Simulation summary

Cd<sub>2</sub>Mg<sub>2</sub>SeTe<sub>3</sub> (No. 156) by GLLB-SC → calculated electronic band gap 2.33 eV
Ir<sub>21</sub>B<sub>6</sub>Sn<sub>2</sub> (No. 225), under 20 GPa by DFT-PBEsol → density of electronic states g(E) within roughly 0.4 eV on either side of the Fermi level 0.609 states/eV per atom